compound; symmetry; case; method; remark; result
the gas-phase reaction WOF4 → WF4 + O; -; -; CCSD(T)//PBE0-D3(BJ); not checked against measurements; reaction enthalpy for bond cleavage at 298 K 689.8 kJ mol⁻¹
Rh(111) + 6.0 Cl nm⁻² (terrace); -; etch step *RhCl + *Cl → RhCl2(g) (the Rh is an adatom, and takes Cl from the terrace), simulation cell with a 0.99 nm² cross-section parallel to the surface; r2SCAN+rVV10; "not checked against measurements; another form of the site takes a further ligand with no barrier; other bonds change too; r2SCAN+rVV10's magnetism here may be an artefact; the open-shell product is less sure"; effective barrier including desorption, defined as the largest rise from any state to a later state 4.01 eV
polar dissociation of an isolated ReO2Br molecule to ReOBr⁺ and O⁻ by electron impact; -; -; CCSD(T)//ωB97X-D3(BJ); "not checked against measurements; some of this molecule's thresholds have a large triples correction"; thermodynamic threshold energy at 0 K 14.26 eV
wurtzite AlN with 8.33% Zn and 8.33% Ge on the cation sublattice; -; fully relaxed, single Al40Zn4Ge4N48 SQS, single domain; LDA; the same calculation in r2SCAN+rVV10 missed its lab check; "piezoelectric modulus d33 5.5 pm/V; piezoelectric modulus d31 -2.4 pm/V; piezoelectric modulus d15 -3.4 pm/V; d33,f with in-plane substrate clamping, along c 4.10 pm/V"
clean NiSi(010) slab (Miller indices referred to the Pnma cell with b shortest); -; "surface Si atom (bonded to 4 Ni, and to O of the adsorbate; level with the adsorbate-free surface's top heavy atom) beside reacted N2O (split into N2 (on Ni) and O (on Si)), surface coverage 0.89 nm⁻²"; PBEsol ΔSCF on r2SCAN+rVV10 geometries; "its lab check passed, but had no case like this; the thin slab distorts; the surface is metastable, as it has a lower form; other products may be lower"; "EB(Si 2p3/2) (EF = 0, calibrated to one experimental line) 100.10 eV; Si 2p3/2 binding energy shift relative to the substrate peak 0.34 eV"
H/Si(100)-(2×1) (1 ML, one H per dimer atom); -; "F atom (bonded to Si of the surface; one of 2 alike) of reacted NF3 (split into FN (on Si) and 2 × F (on Si)), surface coverage 0.85 nm⁻²"; r2SCAN ΔSCF on r2SCAN+rVV10 geometries; "not checked against measurements; other products may be lower"; "F 1s binding energy shift relative to F bonded to N in gas-phase NF3 -3.84 eV; initial-state component of the F 1s binding energy shift with respect to F bound to N in gaseous NF3 -2.30 eV; screening term in ΔEB(F 1s) relative to N-bound F in NF3(g) -1.54 eV"
amorphous In-Ga-Zn oxide (In:Ga:Zn = 5:1:3); -; In atom (bonded to 6 O at 2.09 to 2.24 Å), defect-free, quenched sample 3; r2SCAN with semicore states; "such values missed their lab check, which had only other elements; a learned potential made the glass"; ¹¹⁵In quadrupolar coupling constant C_Q 160 MHz
reaction Si(NH2)3(N(CH3)2) + H2O → CH3(NHCH3) + Si(OH)(NH2)3 in aqueous solution; -; 1 M undissociated species in pure water, implicit solvent only; ωB97M-V/SMD//B3LYP-D4; checked against only a few measurements; "free energy of reaction ΔGr (T = 25 °C) -68.4 kJ mol⁻¹; reaction electronic energy -57.4 kJ mol⁻¹"
bare Cu(111); -; "reaction Ru(EtCp)2 → C14H17Ru* + H* (by C-H scission; Ru(EtCp)2 = bis(ethylcyclopentadienyl)ruthenium) at a full inhibitor layer of ethanol (bound by EtOH → C2H5O* + ½ H2; 4.7 per nm²), 1.48 nm² cell, gas at 10 Pa"; transition-state theory on r2SCAN+rVV10; "not checked against measurements; an unconfirmed saddle; the inhibitors move aside, over an unknown barrier; with estimated vibrations"; "Arrhenius activation energy of the surface reaction starting from the adsorbed state at 250 °C 1.41 eV; log10(A / s⁻¹) for the reaction from the adsorbed state at 250 °C 13.9; log10 of the first-order rate constant for reaction of the adsorbed species, in s⁻¹, at 250 °C 0.3; log10(k_rev/s⁻¹) at 250 °C 5.6; log10 of the probability of reaction per gas-surface collision at 250 °C -13.5"
aqueous complexation of [Zr(OH)2(H2O)6]²⁺ by C2H2O4 yielding [Zr(C2O4)(H2O)6]²⁺ + 2 H2O; -; ligand, in any protonation state: oxalate; PBE0-D3(BJ)/SMD//B3LYP-D4 with 12 explicit outer waters; not checked against measurements, and ωB97M-V/SMD's mean absolute error on binding constants is 1.8 log units; decadic logarithm of Keq at 25 °C 9.6
a-In-Zn-O (cation ratio In:Zn = 2:1); -; "H atom (of a hydroxyl; nearest O at 0.981 and 2.05 Å; its O has Zn at 2.04 Å (which has 4 O), In at 2.21 Å (6 O), In at 2.27 Å (5 O)) at interstitial H (charge +1; as a hydroxyl; nearest metals Zn at 2.4 Å, Zn at 2.5 Å, In at 2.6 Å, In at 2.7 Å and In at 2.9 Å)"; LAK on r2SCAN geometries; "such values missed their lab check, which had only other elements; a learned potential made the glass"; "NQCC C_Q for ²H 0.248 MHz; asymmetry parameter of the nuclear quadrupole interaction 0.02"
VI + I⁺ + 2e⁻ channel in the electron ionization of gas-phase VI2; -; -; B2GP-PLYP-D3(BJ)//ωB97X-D3(BJ); "not checked against measurements; includes a large, rough spin-orbit shift"; thermodynamic threshold energy at 0 K 13.66 eV
gaseous CF3CO; -; name: trifluoroacetyl radical; binary-encounter-Bethe (BEB) theory on Hartree-Fock orbitals with an ωB97M-V threshold; -; maximum total EI cross section 6.65 Å²
free-standing (101) slab of polar orthorhombic (Pca21) Hf0.5Zr0.5O2 with 8 cation layers; -; polarization along c, alternating Hf and Zr planes, 2 O per 37 Å² cell on each surface replaced by 2 F each; r2SCAN+rVV10; "not checked against measurements; includes the effect of the field from its faces' net charge; it may have no barrier to the lower form; only metastable"; "area-normalized excess energy ΔE/2A (average of both faces, relative to the crystal and free HF and H2O at 0 K) -0.150 J/m²; formation energy relative to bulk monoclinic P21/c and gas-phase HF and H2O at 0 K -4.3 meV per cation; surface reaction energy for HF on the bare film, per O swapped for 2 F with H2O eliminated (negative if downhill) -2.707 eV; ΔE above the lowest-energy configuration found for the same film 34 meV per cation"
α-quartz SiO2; P3221; Pd on Si's site, net spin 1 μB at charge -1 and 0 μB at charge -2, in a metastable form at charge -2; DD-r2SCAN; "a lower electronic state was found; other motions may carry the capture; a lower state was found; such barriers missed their lab check, and real ones can be far lower"; Marcus barrier for electron capture in charge state -1 1.17 eV
two-atom system of uncharged Cu and Ag in free space; -; most stable electronic state found; scalar-relativistic r2SCAN; -; "energy of the next electron configuration found above the lowest at 0.3 Å separation 0.97 eV; energy of the next electron configuration found above the lowest at 0.4 Å separation 0.57 eV; energy of the next electron configuration found above the lowest at 0.5 Å separation 0.49 eV; energy of the next electron configuration found above the lowest at 0.8 Å separation 0.75 eV; energy of the next electron configuration found above the lowest at 0.9 Å separation 0.09 eV; energy of the next electron configuration found above the lowest at 1 Å separation 0.09 eV"
cubic InP; F-43m, #216; substitutional Se impurity at the P site (SeP), defect charge of +1; GGA-PBEsol; -; "d(Se–In) for the 4 closest In atoms 2.73 angstrom; Se–In bond-stretching stiffness for each of the 4 In atoms closest to Se 3.2 eV/Å²"
gaseous Pb(OH)3; -; name: trihydroxolead; ωB97M-V without VV10//ωB97X-D3(BJ); not checked against measurements; orientationally averaged static electronic polarizability 9.55 Å^3
the aqueous cleavage of the Si-O bond of Si(OH)3-OH by HF2⁻; -; 3 further explicit waters, etchant at 1 mol/L, associative path; LC-ωPBE-D3(BJ)/SMD//B3LYP-D4; this method missed its lab check; "ΔG‡(25 °C, largest rise from reactants or any earlier minimum) 55.4 kJ mol⁻¹; log10 of the per-bond transition state theory rate in s⁻¹ at 25 °C in 1 M etchant 3.1"
reactant complex of the gas-phase ligand exchange Cu(iPr-amd) + BH3 → CuH + BH2N(C(CH3)(NCH(CH3)2))(CH(CH3)2); -; "singlet; iPr-amd: N,N'-diisopropylacetamidinate"; ωB97X-D3(BJ); -; "separation of the boron and nitrogen atoms between which the reaction forms a bond 3.18 angstrom; MBO of the B–N bond that forms in the reaction 0.13"
a-In-Ga-O (cation ratio In:Ga = 2:1); -; "In atom (bonded to 6 O and 1 H; to 7 O without the defect; 1.93 Å from the defect) at interstitial H (charge -1; as H on metal; nearest metals In at 1.9 Å, In at 1.9 Å, Ga at 2.5 Å, Ga at 2.6 Å and In at 3.2 Å)"; LAK on r2SCAN geometries; "such values missed their lab check, which had only other elements; a learned potential made the glass; usually not the lowest form at this charge; includes a lasting rearrangement of the glass"; ¹¹⁵In quadrupolar coupling constant C_Q -190 MHz
the second intermediate in the aqueous cleavage of the B-O bond of B(OH)F-OSi(OH)3 (a cluster model of borosilicate glass) by water; -; "3 further explicit waters, in pure water, associative path; at this point: adduct"; ωB97M-V/SMD//B3LYP-D4; -; "WBI(B–O_leaving) 0.78; IAO charge on the central B atom 0.96 e; IAO-derived partial atomic charge on the O being displaced -0.91 e"
bare (0001)-oriented cobalt surface; -; "C atom (in C7H10Pt; bonded to H, 2 C and Pt) of reacted Pt(MeCp)Me3 (split into C7H10Pt (on Co) and 2 × CH3 (on Co)), surface coverage 1.19 nm⁻²"; RPBE ΔSCF on r2SCAN+rVV10 geometries; "its lab check passed, but had no case like this; other products may be lower"; EB(C 1s) (EF = 0, calibrated to one experimental line) 284.21 eV
gas-phase ion-pair formation e⁻ + GeCl3(NEtMe) → GeCl2(NEtMe)⁺ + Cl⁻ + e⁻; -; -; B2GP-PLYP-D3(BJ)//ωB97X-D3(BJ); not checked against measurements; thermodynamic threshold energy at 0 K 7.47 eV
wurtzite AlN; P6_3mc, #186; substitutional Ru impurity at the Al site (RuAl), total magnetic moment 1 μB for q = +2 and 0 μB for q = +1; HSE; such values missed their lab check; "E(q = +2, Req of q = +1) − E(q = +2, Req of q = +2) 0.60 eV; Huang–Rhys factor for lattice relaxation after the charge-state change +1 → +2, evaluated in charge state +2 8.2; effective mode energy in charge state +2, one-dimensional +2/+1 configuration coordinate 62 meV; E(q = +1, Req of q = +2) − E(q = +1, Req of q = +1) 0.63 eV; Huang–Rhys factor for lattice relaxation after the charge-state change +2 → +1, evaluated in charge state +1 8.5; effective mode energy in charge state +1, one-dimensional +2/+1 configuration coordinate 63 meV"
SiCl4 adsorbed on hydroxylated bixbyite Y2O3(111), with 3.1 bridging OH per nm²; -; coverage 0.52 per nm², intact; r2SCAN+rVV10; "not checked against measurements; at best metastable, as a reacted form is lower in r2SCAN+rVV10"; energy of adsorption, negative when adsorption is favorable -2.07 eV
the gas-phase reaction SnEtCl3 → SnHCl3 + C2H4; -; -; transition-state theory on r2SCAN-D4//PBE0-D3(BJ); not checked against measurements; "log10 of the first-order rate coefficient at the high-pressure limit, in s⁻¹, at 200 °C -20.6; log10 of the first-order rate coefficient at the high-pressure limit, in s⁻¹, at 300 °C -14.7; log10 of the first-order rate coefficient at the high-pressure limit, in s⁻¹, at 400 °C -10.6"
polar Pca2₁ HfO2 containing Y on 18.8% of cation sites together with compensating O-site vacancies on 4.69% of O sites; -; fully relaxed (zero stress), one Hf26Y6O61 SQS realization, single ferroelectric domain, Voigt axes 1 ∥ long lattice vector and 3 ∥ P counted from fluorite; HSE; "not checked against measurements; the polar phase is strongly distorted"; "stiffness coefficient C44 76 GPa; stiffness coefficient C55 59 GPa; stiffness coefficient C66 81 GPa"
RuAl; Pm-3m; Ti on Al's site; PBEsol on r2SCAN geometries; not checked against measurements; dissolution energy of Ti with elemental bulk Ti and Al as reference states -0.58 eV
polar Pca2₁ Hf0.5Zr0.5O2 containing Ga on 12.5% of cation sites together with compensating O-site vacancies on 3.12% of O sites; -; (111) thin film under 0% biaxial strain, one quasirandom Hf14Zr14Ga4O62 supercell; r2SCAN+rVV10; not checked against measurements; "one third of the trace of the static dielectric tensor at fixed strain 23.8; through-thickness static dielectric constant at fixed strain 25.7; ⟨ε∞⟩ 4.73; static dielectric constant along the long a axis at fixed strain 19.8; εb at fixed strain (static) 24.1; clamped static relative permittivity along the polar axis c 27.6"
reaction Ru(CO)* → Ru* + CO* on Ru/Si-terminated CsCl-type RuSi(110); -; -; r2SCAN+rVV10//rev-vdW-DF2; this method puts whole depositions too far uphill; reaction energy at infinite separation of the adsorbed species 0.13 eV
gaseous CuO2⁻; -; triplet, anion of: copper dioxide; r2SCAN-D4//ωB97X-D3(BJ); the singlet is spin-contaminated, so the true gap is probably about twice this; ΔE_elec(singlet − triplet) 0.35 eV